Formula & Symmetry & System & Theory & Remark & Result \\
\hline
MgCd$_{4}$Se$_{2}$Te$_{3}$ & R3m, rhombohedral & - & PET-MAD-S 1.6 (machine-learned potential) & - & volume per atom 32.3 Å^3/atom \\
Ba$_{2}$ZrSnO$_{6}$ & Fm-3m, cubic & substitutional Bi impurity at the Sn site, substitution level 1/4 & GGA-PBEsol & doubtful: it includes the strain energy of another functional's geometry & substitution energy 2.68 eV \\